Formula  Case  Method  Remark  Result
a regular Ga-O bond near the interface of Al2O3 on GaN(0001)  0.1 Å into the amorphous Al2O3 from interface 1, the Ga face, (0001), of GaN against Al2O3, total charge 0, reaction: among the atoms of Ga-O + HF, a step that breaks Ga-O, Al-F, O-H and Al-F and forms Ga-F, O-H, O-Al and O-Al  r2SCAN  one path at one site in one model; a more direct path may be much lower; not checked against measurements  forward barrier height 2.01 eV; reverse reaction barrier 0.69 eV
gallium dangling bond back-bonded to three nitrogen atoms near the interface of HfO2 with the (0001) surface of GaN  0.7 Å into the GaN from interface 1, the Ga face, (0001), of GaN against HfO2, total charge 0, reaction: Ga-H + H2O → Ga-OH + H2  HSE06  one path at one site in one model; not checked against measurements  forward barrier height 1.35 eV; reverse reaction barrier 1.32 eV; reaction energy, ΔE 0.03 eV
near-interface V_O, monoclinic HfO2(001) on amorphous SiO2  2.2 Å into the amorphous SiO2 from interface 1, total charge 0, reaction: among the atoms of Si-Si + HCl, a step that breaks Si-Si and Cl-H and forms Hf-Cl, Hf-O, Si-Cl, Si-O and Si-H  HSE06  one path at one site in one model; a more direct path may be much lower; HSE06 and r2SCAN have different tops; not checked against measurements  forward barrier height 1.00 eV; reverse reaction barrier 3.16 eV
gallium dangling bond back-bonded to three nitrogen atoms near the interface of Al2SiO5 with the (0001) surface of GaN  0.9 Å into the GaN from interface 1, the Ga face, (0001), of GaN against Al2SiO5, total charge 0, reaction: Ga-H + H′2 → Ga-H′ + HH′  HSE06  one path at one site in one model; not checked against measurements  forward barrier height 0.94 eV; reverse reaction barrier 0.68 eV; reaction energy, ΔE 0.26 eV
pristine Si-N bond near the interface of nitrided SiO2 on the Si(110) substrate  0.2 Å into the amorphous SiO2 from interface 1, total charge 0, reaction: Si-N + H2 → Si-H + H-N  r²SCAN+rVV10  one path at one site in one model; may include a change elsewhere in the stack; not checked against measurements  forward barrier height 1.03 eV; reverse reaction barrier 1.81 eV; reaction energy, ΔE -0.78 eV
normal Si-O bond at the orthorhombic Hf0.5Zr0.5O2(100)/amorphous SiO2 interface  0.1 Å into the amorphous SiO2 from interface 2, total charge 0, reaction: among the atoms of Si-O + H2, a step that breaks Si-O and H-H and forms Zr-O, Si-H and O-H  RPBE  one path at one site in one model; a more direct path may be much lower; not checked against measurements  forward barrier height 2.85 eV; reverse reaction barrier 0.82 eV
near-interface Si dangling bond with three O neighbours in SiO2 on the polar 4H-SiC surfaces  4.6 Å into the amorphous SiO2 from interface 1, the Si face, (0001), of 4H-SiC against SiO2, total charge 0, reaction: Si• + H2S → Si-SH + H  HISS  one path at one site in one model; an end point may not be fully relaxed; the path dips below its start; not checked against measurements  forward barrier height 0.35 eV; reaction energy, ΔE 0.19 eV
a Si dangling bond (backed by two Si and one Ge) near the interface of HfO2/SiO2 on Si0.75Ge0.25(001) strained to Si  0.4 Å into the Si0.75Ge0.25 from interface 1, the upper (001) face of Si0.75Ge0.25 against SiO2, total charge 0, reaction: Si• + HCl → Si-Cl + H  RPBE  one path at one site in one model; the released atom ends up bonded, not free; an end point may not be fully relaxed; not checked against measurements  forward barrier height 1.10 eV